Computed values

According to r2SCAN+rVV10, orthorhombic Sr₂ZnSbAs (Cmc2₁, No. 36) has a closest Zn–As contact distance of 2.43 Å, a closest Zn–Sb contact distance of 2.63 Å and a closest Sr–As contact distance of 3.16 Å.
According to DFT (r2SCAN), AgCr2S4 (Fd-3m) has a closest Cr–S contact distance of 2.40 Å and a closest Ag–S contact distance of 2.44 Å.
According to DFT (r2SCAN), orthorhombic Hf₃O₃N₂ (Cmcm, No. 63) has a closest Hf–O contact distance of 2.06 Å and a closest Hf–N contact distance of 2.11 Å.
At the DFT (r2SCAN) level, orthorhombic BaGeN₂ (Cmce, No. 64) shows a closest Ge–N contact distance of 1.84 Å and a closest Ba–N contact distance of 2.72 Å.